Computed values

Ag2 Ca1 Se4 Sn1 (I-4) by r2SCAN meta-GGA -> calculated energy gap 0.99 eV
S1 Te1 Zn2 (Pmc21) by GW (G0W0 from PBE) -> calculated energy gap 2.15 eV; vs measured: ZnS0.5Te0.5 (alloy): band gap = 2.36 eV